r²SCAN predicts that the (02-21) surface of Li2O in P-3 has a surface energy of 0.67 J m-2.